Relaxed structures from a DFT study of Mg on In's site at the In core of the 30° Shockley partial in InP (F-43m)

They can include metastable forms and reference structures, such as a clean host or a free molecule. Learned potentials proposed many of the starting structures, and made any amorphous part.

The defect in the perfect supercell (In287MgP288, charge -1), relaxed in r2SCAN:
576
Lattice="21.7031 -20.4618 0 21.7031 20.4618 0 0 0 16.707" pbc="T T T"
P 21.701 -17.905 0
In 24.112 -17.052 0
P 16.879 -14.494 0.001
P 24.113 -14.495 0
In 19.29 -13.641 0
In 26.525 -13.641 0
P 12.057 -11.084 0
P 19.291 -11.083 0
P 26.525 -11.084 0
In 14.468 -10.231 0
In 21.703 -10.231 0
P 14.468 -7.673 0
P 21.703 -7.673 0
P 28.933 -7.673 0.005
In 9.644 -6.82 0
In 16.88 -6.82 0
In 24.116 -6.822 0
P 9.645 -4.263 0
P 16.88 -4.262 0
P 24.117 -4.264 0
P 31.359 -4.272 -0.001
In 4.819 -3.411 0
In 12.056 -3.409 0
In 19.293 -3.41 0
P 4.821 -0.853 0
P 12.056 -0.852 0
P 19.293 -0.853 0
P 26.529 -0.855 -0.001
P 33.758 -0.852 0.005
P 40.993 -0.857 0
In 7.232 0.001 0
In 14.468 0.002 0
In 21.705 0 -0.001
P 7.234 2.558 0
P 14.469 2.558 0
P 21.704 2.557 0
P 28.939 2.554 0
P 36.171 2.556 0.001
In 9.646 3.414 0
In 16.88 3.413 -0.001
In 24.116 3.409 0
In 31.351 3.408 0
In 38.581 3.408 0
P 9.648 5.968 -0.001
P 24.115 5.967 0
P 31.349 5.967 0
In 19.289 6.825 0
In 26.526 6.819 0
In 33.76 6.819 0
P 19.288 9.38 -0.001
P 26.526 9.378 0
In 21.697 10.232 0
In 28.936 10.231 0
In 14.473 10.268 0.006
P 21.701 12.789 -0.001
P 28.937 12.789 0
In 16.844 13.622 0.007
In 24.109 13.64 0
P 24.112 16.198 0
In 19.275 17.043 -0.001
In 21.697 20.459 0
In 20.494 -17.053 2.088
P 20.496 -14.494 2.089
P 27.733 -14.493 2.088
In 15.674 -13.641 2.089
In 22.908 -13.641 2.089
P 15.674 -11.082 2.089
P 22.908 -11.083 2.089
P 30.147 -11.081 2.086
In 10.851 -10.231 2.088
In 18.086 -10.23 2.089
In 25.322 -10.231 2.088
P 10.851 -7.673 2.089
P 18.085 -7.672 2.089
P 25.318 -7.673 2.09
P 32.56 -7.669 2.08
In 13.262 -6.819 2.088
In 20.498 -6.82 2.088
In 27.733 -6.823 2.088
In 34.991 -6.84 2.059
P 6.027 -4.263 2.089
P 13.262 -4.262 2.089
P 20.499 -4.263 2.088
P 27.736 -4.264 2.089
P 34.962 -4.272 2.08
In 8.438 -3.409 2.088
In 15.674 -3.408 2.088
In 22.912 -3.411 2.088
In 30.155 -3.419 2.078
In 37.371 -3.423 2.079
P 1.204 -0.853 2.089
P 8.439 -0.852 2.089
P 15.675 -0.852 2.088
P 22.911 -0.853 2.088
P 30.145 -0.857 2.089
P 37.375 -0.858 2.087
In 3.614 0 2.089
In 10.85 0.002 2.088
In 18.087 0.001 2.088
In 25.325 -0.003 2.087
In 32.557 -0.002 2.088
In 39.783 -0.005 2.087
P 3.616 2.558 2.089
P 10.851 2.558 2.089
P 18.087 2.557 2.088
P 25.322 2.556 2.088
P 32.554 2.559 2.091
P 39.787 2.556 2.089
In 6.028 3.412 2.088
In 13.263 3.415 2.088
In 20.498 3.412 2.088
In 27.735 3.407 2.088
In 34.966 3.408 2.088
P 13.263 5.969 2.086
P 20.497 5.968 2.087
P 27.733 5.966 2.088
P 34.966 5.968 2.089
In 8.443 6.826 2.086
In 15.676 6.822 2.089
In 22.908 6.821 2.088
In 30.144 6.82 2.088
P 15.675 9.371 2.088
P 22.908 9.378 2.088
P 30.143 9.379 2.089
In 10.86 10.239 2.078
In 18.081 10.234 2.089
In 25.318 10.231 2.088
P 18.091 12.789 2.088
P 25.32 12.789 2.088
In 20.495 13.639 2.09
In 27.729 13.641 2.088
P 20.495 16.198 2.087
In 22.903 17.05 2.088
P 21.702 -17.904 4.177
In 24.113 -17.051 4.177
P 16.879 -14.494 4.177
P 24.115 -14.493 4.177
In 19.29 -13.641 4.177
In 26.527 -13.639 4.176
P 12.057 -11.083 4.177
P 19.291 -11.083 4.177
P 26.528 -11.082 4.177
In 14.468 -10.23 4.177
In 21.704 -10.23 4.177
In 28.943 -10.229 4.174
P 14.468 -7.672 4.177
P 21.702 -7.672 4.178
P 28.941 -7.672 4.176
In 9.645 -6.82 4.177
In 16.88 -6.819 4.177
In 24.116 -6.821 4.178
In 31.36 -6.825 4.166
P 9.645 -4.262 4.177
P 16.88 -4.261 4.177
P 24.117 -4.263 4.177
P 31.351 -4.265 4.175
P 38.581 -4.265 4.174
In 4.82 -3.41 4.177
In 12.056 -3.408 4.177
In 19.293 -3.41 4.176
In 26.532 -3.413 4.176
In 33.767 -3.42 4.167
P 4.822 -0.852 4.177
P 12.057 -0.851 4.177
P 19.293 -0.852 4.176
P 26.528 -0.854 4.177
P 33.76 -0.857 4.177
P 40.993 -0.854 4.176
In 7.233 0.002 4.177
In 14.469 0.003 4.177
In 21.706 0 4.176
In 28.942 -0.005 4.176
In 36.171 -0.006 4.175
P 7.234 2.559 4.177
P 14.469 2.559 4.177
P 21.705 2.557 4.176
P 28.939 2.556 4.177
P 36.171 2.555 4.177
In 9.646 3.414 4.177
In 16.882 3.41 4.178
In 24.117 3.409 4.176
In 31.35 3.41 4.178
In 38.581 3.408 4.177
P 9.647 5.97 4.176
P 16.882 5.965 4.178
P 24.116 5.967 4.176
P 31.349 5.969 4.178
In 12.06 6.827 4.175
In 19.292 6.822 4.177
In 26.527 6.82 4.177
In 33.761 6.82 4.177
P 12.059 9.381 4.174
P 19.293 9.378 4.177
P 26.526 9.378 4.177
In 14.473 10.234 4.173
In 21.702 10.231 4.177
In 28.937 10.231 4.177
P 14.467 12.79 4.177
P 21.706 12.789 4.178
P 28.937 12.789 4.176
In 16.878 13.636 4.174
In 24.114 13.641 4.178
P 24.113 16.199 4.177
In 19.286 17.047 4.176
In 21.699 20.46 4.177
In 20.495 -17.052 6.265
P 20.497 -14.493 6.265
P 27.733 -14.492 6.265
In 15.674 -13.641 6.265
In 22.909 -13.64 6.265
P 15.674 -11.082 6.265
P 22.91 -11.082 6.265
P 30.146 -11.081 6.265
In 10.851 -10.23 6.265
In 18.086 -10.23 6.265
In 25.324 -10.23 6.265
P 10.851 -7.672 6.266
P 18.085 -7.672 6.266
P 25.323 -7.672 6.265
P 32.555 -7.671 6.265
In 13.262 -6.819 6.265
In 20.497 -6.819 6.265
In 27.739 -6.822 6.265
In 34.97 -6.824 6.264
P 6.028 -4.262 6.266
P 13.263 -4.261 6.265
P 20.498 -4.262 6.265
P 27.735 -4.263 6.265
P 34.964 -4.263 6.265
In 8.438 -3.409 6.265
In 15.675 -3.408 6.265
In 22.912 -3.41 6.265
In 30.151 -3.416 6.265
In 37.376 -3.417 6.265
P 1.204 -0.853 6.266
P 8.44 -0.851 6.266
P 15.675 -0.851 6.265
P 22.91 -0.852 6.265
P 30.145 -0.855 6.265
P 37.376 -0.856 6.266
In 3.614 0.001 6.265
In 10.851 0.003 6.265
In 18.088 0 6.265
In 25.324 -0.001 6.265
In 32.559 -0.006 6.265
In 39.786 -0.004 6.265
P 3.617 2.558 6.265
P 10.852 2.56 6.265
P 18.089 2.556 6.265
P 25.322 2.557 6.265
P 32.555 2.556 6.266
P 39.788 2.557 6.266
In 6.028 3.413 6.265
In 13.264 3.415 6.265
In 20.5 3.411 6.265
In 27.735 3.408 6.265
In 34.967 3.407 6.266
P 13.263 5.97 6.265
P 20.5 5.967 6.265
P 27.733 5.967 6.266
P 34.966 5.967 6.266
In 8.443 6.825 6.265
In 15.676 6.823 6.265
In 22.91 6.82 6.265
In 30.143 6.822 6.266
P 15.675 9.378 6.265
P 22.91 9.378 6.266
P 30.143 9.38 6.266
In 10.858 10.234 6.265
In 18.085 10.232 6.265
In 25.32 10.23 6.266
P 18.087 12.789 6.265
P 25.323 12.788 6.266
In 20.495 13.64 6.266
In 27.732 13.642 6.266
P 20.495 16.199 6.266
In 22.905 17.05 6.266
P 21.702 -17.904 8.354
In 24.113 -17.051 8.354
P 16.879 -14.494 8.354
P 24.115 -14.493 8.354
In 19.291 -13.641 8.354
In 26.527 -13.639 8.354
P 12.057 -11.082 8.354
P 19.291 -11.083 8.354
P 26.528 -11.082 8.354
In 14.468 -10.23 8.354
In 21.704 -10.23 8.353
In 28.943 -10.229 8.356
P 14.468 -7.671 8.354
P 21.702 -7.672 8.353
P 28.941 -7.672 8.354
In 9.645 -6.819 8.354
In 16.88 -6.819 8.354
In 24.116 -6.821 8.352
In 31.36 -6.825 8.363
P 9.645 -4.262 8.354
P 16.88 -4.261 8.354
P 24.117 -4.263 8.353
P 31.351 -4.265 8.354
P 38.58 -4.265 8.356
In 4.82 -3.41 8.354
In 12.056 -3.408 8.354
In 19.293 -3.409 8.354
In 26.532 -3.413 8.354
In 33.768 -3.419 8.363
P 4.822 -0.852 8.354
P 12.057 -0.851 8.354
P 19.293 -0.852 8.354
P 26.528 -0.854 8.353
P 33.76 -0.856 8.354
P 40.993 -0.854 8.355
In 7.233 0.002 8.354
In 14.469 0.003 8.354
In 21.706 0 8.354
In 28.942 -0.004 8.355
In 36.171 -0.006 8.357
P 7.234 2.559 8.354
P 14.469 2.559 8.354
P 21.705 2.557 8.354
P 28.939 2.556 8.354
P 36.171 2.555 8.354
In 9.646 3.415 8.354
In 16.882 3.41 8.353
In 24.117 3.41 8.354
In 31.35 3.41 8.353
In 38.581 3.408 8.354
P 9.647 5.97 8.354
P 16.882 5.965 8.352
P 24.116 5.967 8.354
P 31.349 5.969 8.353
In 12.06 6.827 8.355
In 19.292 6.822 8.353
In 26.527 6.82 8.354
In 33.761 6.821 8.354
P 12.058 9.382 8.356
P 19.293 9.378 8.354
P 26.526 9.378 8.355
In 14.473 10.235 8.356
In 21.702 10.231 8.354
In 28.937 10.232 8.354
P 14.466 12.79 8.351
P 21.706 12.789 8.353
P 28.938 12.79 8.355
In 16.878 13.636 8.357
In 24.114 13.641 8.354
P 24.113 16.199 8.354
In 19.286 17.047 8.356
In 21.699 20.46 8.354
In 20.494 -17.053 10.442
P 20.496 -14.494 10.442
P 27.733 -14.493 10.442
In 15.674 -13.641 10.442
In 22.908 -13.641 10.442
P 15.674 -11.082 10.442
P 22.908 -11.083 10.442
P 30.147 -11.081 10.444
In 10.851 -10.231 10.442
In 18.086 -10.23 10.442
In 25.322 -10.231 10.442
P 10.851 -7.672 10.442
P 18.085 -7.672 10.442
P 25.318 -7.673 10.44
P 32.56 -7.668 10.45
In 13.262 -6.819 10.442
In 20.498 -6.82 10.442
In 27.733 -6.823 10.442
P 6.027 -4.262 10.442
P 13.262 -4.262 10.442
P 20.499 -4.263 10.442
P 27.736 -4.264 10.441
In 8.438 -3.409 10.442
In 15.674 -3.408 10.442
In 22.913 -3.411 10.442
P 1.204 -0.853 10.442
P 8.439 -0.852 10.442
P 15.675 -0.851 10.442
P 22.911 -0.853 10.442
P 30.145 -0.857 10.442
P 37.375 -0.858 10.445
In 3.614 0 10.442
In 10.85 0.002 10.442
In 18.087 0.001 10.442
In 25.325 -0.003 10.443
In 32.557 -0.002 10.443
In 39.783 -0.005 10.444
P 3.616 2.558 10.442
P 10.851 2.558 10.442
P 18.087 2.557 10.443
P 25.322 2.556 10.442
P 32.554 2.559 10.441
P 39.787 2.555 10.442
In 6.028 3.412 10.442
In 13.263 3.415 10.443
In 20.498 3.412 10.442
In 27.735 3.408 10.443
In 34.966 3.408 10.443
P 13.263 5.969 10.444
P 20.498 5.968 10.443
P 27.733 5.967 10.443
P 34.966 5.968 10.442
In 8.443 6.826 10.444
In 15.676 6.822 10.441
In 22.908 6.821 10.442
In 30.144 6.82 10.442
P 15.675 9.371 10.441
P 22.908 9.378 10.443
P 30.143 9.379 10.442
In 18.081 10.234 10.441
In 25.318 10.231 10.443
P 18.091 12.789 10.442
P 25.32 12.789 10.443
In 20.495 13.639 10.441
In 27.73 13.641 10.443
P 20.495 16.198 10.445
In 22.903 17.05 10.443
In 34.99 -6.839 10.469
P 34.961 -4.271 10.45
In 30.155 -3.419 10.451
In 37.37 -3.423 10.452
In 10.859 10.24 10.452
P 21.701 -17.906 12.531
In 24.112 -17.052 12.53
P 16.879 -14.494 12.53
P 24.113 -14.495 12.53
In 19.29 -13.641 12.53
In 26.525 -13.641 12.531
P 12.057 -11.083 12.531
P 19.291 -11.083 12.53
P 26.525 -11.085 12.53
In 14.468 -10.231 12.531
In 21.703 -10.231 12.53
In 28.94 -10.229 12.534
P 14.468 -7.672 12.531
P 21.702 -7.673 12.53
P 28.933 -7.673 12.525
In 9.644 -6.82 12.531
In 16.88 -6.82 12.53
In 24.116 -6.822 12.53
P 9.645 -4.262 12.531
P 16.88 -4.262 12.53
P 24.117 -4.264 12.53
P 31.359 -4.272 12.53
P 38.576 -4.272 12.538
In 4.819 -3.411 12.531
In 12.056 -3.409 12.53
In 19.293 -3.41 12.53
In 26.533 -3.415 12.531
P 4.821 -0.853 12.531
P 12.057 -0.852 12.53
P 19.293 -0.853 12.53
P 26.529 -0.855 12.53
P 33.758 -0.852 12.526
P 40.993 -0.857 12.531
In 7.232 0.001 12.53
In 14.468 0.003 12.53
In 21.705 0 12.53
In 28.944 -0.006 12.532
In 36.169 -0.006 12.535
P 7.234 2.558 12.531
P 14.469 2.558 12.531
P 21.704 2.557 12.53
P 28.939 2.555 12.531
P 36.171 2.556 12.53
In 9.646 3.414 12.53
In 16.88 3.413 12.531
In 24.116 3.409 12.53
In 31.351 3.408 12.531
In 38.581 3.408 12.531
P 9.648 5.968 12.531
P 16.879 5.968 12.532
P 24.115 5.967 12.531
P 31.349 5.968 12.531
In 12.059 6.835 12.532
In 19.289 6.825 12.53
In 26.526 6.819 12.531
In 33.76 6.819 12.531
P 12.062 9.384 12.538
P 19.288 9.38 12.531
P 26.526 9.378 12.531
In 21.697 10.232 12.531
In 28.936 10.231 12.531
In 14.473 10.268 12.522
P 21.701 12.789 12.533
P 28.937 12.789 12.531
In 16.844 13.622 12.523
In 24.109 13.64 12.532
P 24.112 16.198 12.531
In 19.275 17.043 12.533
In 21.697 20.459 12.531
In 31.36 -6.84 12.562
In 33.781 -3.418 12.564
P 14.453 12.797 12.557
In 20.496 -17.051 14.619
P 20.497 -14.493 14.619
P 27.729 -14.498 14.619
In 15.673 -13.642 14.619
In 22.908 -13.641 14.619
P 15.673 -11.083 14.619
P 22.908 -11.083 14.619
P 30.141 -11.092 14.619
In 10.851 -10.231 14.619
In 18.085 -10.231 14.619
In 25.321 -10.231 14.619
In 32.546 -10.196 14.618
P 10.851 -7.673 14.619
P 18.085 -7.673 14.619
P 25.32 -7.674 14.618
P 32.58 -7.666 14.618
In 13.262 -6.82 14.619
In 20.498 -6.821 14.619
In 27.737 -6.827 14.618
Mg 34.963 -6.825 14.618
P 6.027 -4.263 14.619
P 13.262 -4.262 14.619
P 20.498 -4.263 14.619
P 27.737 -4.266 14.618
P 34.965 -4.298 14.619
In 8.437 -3.409 14.619
In 15.674 -3.409 14.619
In 22.912 -3.412 14.618
In 30.158 -3.423 14.618
In 37.336 -3.419 14.619
P 1.203 -0.855 14.619
P 8.439 -0.852 14.619
P 15.674 -0.852 14.619
P 22.911 -0.854 14.618
P 30.147 -0.859 14.619
P 37.382 -0.852 14.619
In 3.612 -0.002 14.619
In 10.85 0.002 14.619
In 18.087 0.001 14.619
In 25.324 -0.003 14.618
In 32.561 -0.006 14.619
In 39.786 -0.001 14.619
P 3.614 2.556 14.619
P 10.851 2.558 14.619
P 18.087 2.557 14.619
P 25.322 2.556 14.619
P 32.554 2.556 14.619
P 39.789 2.559 14.619
In 6.026 3.409 14.619
In 13.263 3.416 14.619
In 20.498 3.412 14.619
In 27.734 3.407 14.619
In 34.966 3.407 14.619
P 13.263 5.969 14.619
P 20.497 5.968 14.619
P 27.732 5.966 14.619
P 34.965 5.967 14.619
In 8.438 6.82 14.619
In 15.672 6.834 14.618
In 22.907 6.821 14.619
In 30.143 6.82 14.619
P 15.666 9.383 14.618
P 22.907 9.378 14.619
P 30.142 9.378 14.619
In 18.073 10.238 14.618
In 25.317 10.23 14.619
P 18.076 12.792 14.618
P 25.32 12.788 14.619
In 20.48 13.637 14.619
In 27.729 13.641 14.619
P 20.492 16.196 14.619
In 22.9 17.048 14.619
In 28.94 -10.229 16.703
In 31.36 -6.84 16.674
P 38.576 -4.272 16.7
In 26.533 -3.415 16.705
In 33.781 -3.418 16.674
In 28.944 -0.006 16.705
In 36.169 -0.006 16.703
P 16.879 5.967 16.705
In 12.059 6.835 16.705
P 12.062 9.384 16.699
P 14.454 12.796 16.679
